Simulation summary

second transition state of F⁻ attack on the MoO3 model cluster MoO2(OH)-OMoO2OH in aqueous solution (Mo–O cleavage pathway), 2 further explicit waters, etchant at 1 mol/L, a path on which the metal first binds the new group; at this point: Mo-O breaks and H transfer
functional: ωB97M-V/SMD//B3LYP-D4
Wiberg bond index (WBI) for the Mo-O bond to the departing group: 0.12
IAO partial charge of the central Mo: 1.91 e
IAO partial charge of the leaving oxygen atom: -0.73 e

reaction Al(C2H5)(dmap)* → Al(C2H5)* + dmap* on Al/Cu-terminated θ-CuAl2(101), dmap: 1-dimethylamino-2-propoxide
functional: r²SCAN+rVV10//rev-vdW-DF2
remark: this method puts whole depositions too far uphill
energy change of the surface reaction, each species adsorbed on its own: 0.58 eV

adsorbate-free Pd(111) surface, ordered monolayer of the amine C8H19N (R-NH2 → RNH2*, R = octyl), 5.09 molecules per square nanometre, with 1 in the computational cell
functional: rev-vdW-DF2
remark: not checked against measurements; r2SCAN+rVV10's magnetism here may be an artefact
average reaction energy per adsorbate (uncoated surface and gas as reference, negative = favourable): -1.39 eV
reaction energy per unit area relative to the uncoated surface and gas-phase molecules (negative = favorable): -7.1 eV/nm²
work function of the surface without the monolayer: 5.57 eV

bare TiN(100), surface N atom (bonded to 5 Ti, and to Zn of the adsorbate; level with the adsorbate-free surface's top heavy atom) beside intact adsorbed ZnMe2, coverage 0.86 per nm²
functional: r²SCAN on r²SCAN+rVV10 geometries
ground-state Bader charge of N: -1.79 e
Bader charge of N with the core hole (hole charge included): -1.50 e

amorphous 3:1:1 indium-gallium-zinc oxide, In atom (bonded to 5 O; 3.17 Å from the defect) at an O vacancy holding one H (charge -1; as H on metal; the missing O was bonded to 2 In, 1 Ga and 1 Zn; nearest metals Zn at 2.0 Å, Ga at 2.1 Å, In at 2.3 Å, In at 2.5 Å and In at 3.2 Å)
functional: r2SCAN
remark: not checked against measurements; a learned potential made the glass; it may ionize in a larger cell; metals trap two of the electrons, and in HSE06 such forms are almost never as stable as charge +1; without the cell's charged background, about 0.2 eV higher per unit of positive charge; with the core hole its sign may differ
initial-state In 1s binding energy relative to the average for indium in the defect-free film: 0.21 eV
initial-state ΔBE(In 1s) vs. the same atom without the defect: -0.25 eV

(101) surface of α-cristobalite SiO2 with a single-silanol density of 4.9 nm⁻², O atom (in a molecule with no bond to the surface; bonded to C and Sb; accepting an H bond from O; one of 3 alike) of intact adsorbed Sb(OEt)3, surface coverage 0.61 nm⁻²
functional: r²SCAN on r²SCAN+rVV10 geometries
remark: less sure, as electrons probably drifted into a level that the hole pulls down
Bader charge of O with the core hole (hole charge included): -0.71 e
Bader electron gain ΔN of the adsorbate in response to core ionization (overestimates the transferred charge): 0.10

stibnite antimony(III) sulfide, Ga_Sb defect, Wyckoff 4c, CN = 5 (S), d_avg = 2.70 Å
functional: r²SCAN+rVV10 with HSE06 band edges
remark: a further charge may be stable; a charge may not be stable; a lower state may be missing
lowest thermodynamically stable charge state: -2 e

amorphous In-Ga-Zn oxide (In:Ga:Zn = 2:3:1), H atom (neighbours Ga at 1.52 Å (which has 3 O), In at 2.14 Å (5 O); nearest O at 2.40 and 2.44 Å; H at 2.24 Å) at an O vacancy holding two H (charge 0; as two H on metals; the missing O was bonded to 2 In and 2 Ga; nearest metals Ga at 2.2 Å, In at 2.3 Å, In at 2.4 Å, Ga at 2.5 Å and In at 3.4 Å)
functional: r2SCAN
remark: such values missed their lab check, which had only other elements; a learned potential made the glass
²H QCC (C_Q): 0.108 MHz
quadrupole asymmetry parameter η: 0.06

adsorbate-free Mo(110) surface, ordered monolayer of the phosphonic acid C7H9O3P (R-PO(OH)2 → RPO3H* + ½ H2, R = benzyl), 4.77 molecules per square nanometre, with 2 in the computational cell
functional: rev-vdW-DF2
remark: this kind of calculation missed its lab check; such tilts were far too large
tail tilt ⟨θ⟩ from the surface normal: 40 degrees

the transition state of the gas-phase protolysis NiCp(NO) + HI → NiI(NO) + CpH, singlet path
functional: ωB97X-D3(BJ)
remark: spin-contaminated
magnitude of the imaginary wavenumber: 614 1/cm
overall charge on the first reactant's atoms by Hirshfeld (stockholder) partitioning: -0.01 e
absolute value of the total spin population summed over the first reactant's atoms: 0.02

titanium monosilicide (Pnma, orthorhombic), Ag in solid solution, chemical-potential range limited by precipitation of the pure elements or by vacancies forming spontaneously, without other compounds as competing phases
functional: PBEsol on r²SCAN geometries
remark: not checked against measurements
activation energy for interstitial diffusion at equilibrium under Ti-rich conditions, referenced to the most stable site: 5.89 eV
activation energy for interstitial diffusion at equilibrium under Si-rich conditions, referenced to the most stable site: 5.10 eV

gallium(III) nitride, (P_N–Fe_Ga) defect complex, charge +1, spin 2, about C3v symmetry, nucleus: N with 1 Fe at 1.91 Å and 3 Ga at 1.96 to 1.98 Å, 1.91 Å from the atom with the most spin, mean of 3 alike
functional: r²SCAN on HSE06 geometries
remark: may be spin-contaminated; in a test radical the isotropic part was over 25% off the all-electron value
a_iso(¹⁴N): 5.36 MHz
¹⁴N anisotropic hyperfine constant b (A∥ = a + 2b): 0.89 MHz

amorphous 2:2:1 indium-gallium-zinc oxide, O atom (neighbours Ga at 1.86 Å (which has 4 O), Zn at 1.95 Å (4 O), Zn at 1.97 Å (4 O)), sample 5, generated by quenching, no defect introduced, smeared by 1 eV, energy axis anchored to the peak position measured for ZnO
functional: r²SCAN with a full core hole
remark: not checked against measurements; a learned potential made the glass
maximum cross-section σ_max of the 1st of 2 O K-edge absorption peaks: 1.02 Mb
O K-edge XAS intensity at the top of peak 2 of 2 (as a cross section): 0.90 Mb

near-interface V_Ga-2H complex at Al2O3 on GaN(0001), d = 0.8 Å into GaN, interface 1: Ga-polar GaN(0001)/Al2O3
functional: HSE06
remark: one site in one model; the defect moves or rebonds away from this site; includes a wider rearrangement of the stack; not checked against measurements
E_bind(2 H) referenced to free atoms, positive for binding, q = +4 for both initial and final states: 7.63 eV
E_bind(2 H) referenced to free atoms, positive for binding, q = +3 for both initial and final states: 7.18 eV
E_bind(2 H) referenced to free atoms, positive for binding, q = +2 for both initial and final states: 7.56 eV
binding energy relative to 2 free H atoms (positive if bound), Fermi level at the VBM of GaN: 8.16 eV
binding energy relative to 2 free H atoms (positive if bound), Fermi level at mid-gap of GaN: 9.58 eV

molybdenum(IV) sulfide, knocked-on sulfur atom, 2H polytype, bonded to 3 Mo, 150-atom cell at 0 K, r2SCAN+rVV10 lattice, recoil about 3° off [0001] and 47° from a bonded neighbour, impact parameter 0.2 Å to the S atom 3.1 Å ahead, single trajectory at 32.6 eV recoil energy
functional: r2SCAN
remark: not checked against measurements
stored energy E_stored of the displacement damage after structural relaxation: 6.79 eV

bare TiC(100), ordered monolayer of the thiol C12H26S (R-SH → RS* + ½ H2, R = dodecyl), 3.57 molecules per nm², 1 per cell
functional: optB88-vdW on rev-vdW-DF2 geometries
remark: this kind of calculation missed its lab check; such changes were mostly too negative; noisy by about 0.05 eV
work function change upon coating: -1.78 eV

gaseous XeF3, name: xenon trifluoride
functional: binary-encounter-Bethe (BEB) theory on G0W0 levels//ωB97X-D3(BJ)
remark: not checked against measurements
electron-impact total ionization cross section (TICS) at 200 eV: 7.15 Å²
electron-impact total ionization cross section (TICS) at 500 eV: 4.57 Å²
electron-impact total ionization cross section (TICS) at 1000 eV: 2.87 Å²

Ge(OH)3-OSiH3 + OH⁻ reaction (aqueous, Ge-O cleavage, SiGe oxide cluster model), 6 added explicit waters, c(etchant) = 1 mol/L, along the associative path
functional: PBE0-D3(BJ)/SMD//B3LYP-D4
remark: this method missed its lab check
activation free energy at 25 °C (largest rise from the reactants or any earlier minimum): 31.8 kJ/mol
log10 of the pseudo-first-order Eyring rate constant per bond in s⁻¹ at 25 °C and 1 mol/L etchant: 7.2

Al(dmap) adsorbed on Al/Ni-terminated NiAl(110) precovered with 3.2 Al(CH3) per nm², 0.94 nm² cell, dmap: 1-dimethylamino-2-propoxide
functional: rev-vdW-DF2
remark: this method missed its lab check on clean surfaces
ΔEf (vs. Al(s), CH4(g), H2O(g), NH3(g), H2(g)): 1.83 eV
ΔE_ads relative to the clean surface (positive = weaker adsorption): -0.10 eV

cubic calcium difluoride, (O_F–O_F) defect complex, charge 0, D2h symmetry, local vibrational mode: the 3rd highest of 3
functional: HSE06 at r²SCAN's lattice
remark: may lie within the host's longitudinal optical band
wave number within the harmonic approximation: 456 1/cm

wurtzite beryllia, F_O defect, N↑ − N↓ equivalent to 1 μB at q = -2 and 0 μB at q = -3, higher-lying local minimum at q = -3
functional: DD-r²SCAN
remark: one charge is never the lowest (negative U); such values missed their lab check
full width at half maximum of the emission band at 0 K for hole capture at charge -3: 0.71 eV

amorphous 3:2:1 indium-gallium-zinc oxide, O atom (bonded to 2 In and 1 Ga at 1.82 to 2.16 Å), quenched structure 6, no defects
functional: r2SCAN
remark: such values missed their lab check; a learned potential made the glass
nuclear quadrupole coupling constant C_Q of ¹⁷O: 4.76 MHz
quadrupole asymmetry parameter η: 0.40

HfO2/GaN(0001) interface with a nearby oxygen vacancy, HfO2/GaN interface #1 (Ga-polar, (0001)), 3.3 Å on the amorphous HfO2 side, bonded to 4 Hf
functional: HSE06
remark: one site in one model
net spin polarization N↑ − N↓ in charge state -2: 0.00 μB
shortest Hf–Hf internuclear distance across the vacancy with defect charge q = -2: 3.07 Å

amorphous InGaZnO4 with 6.9 OH/nm², band of the O-H stretch of OH bonded to Ga and Mo (one mode per cell) at the reacting site before the step O-H* + O-MoO2Cl* → (O)2MoO2* + HCl (earlier: MoO2Cl2 binds at O-H and loses Cl as HCl), 1.2 nm² surface cell
functional: r²SCAN+rVV10
remark: not checked against measurements; one small patch, and a learned potential made the glass
IR intensity per cell with the field normal to the surface: 17 km/mol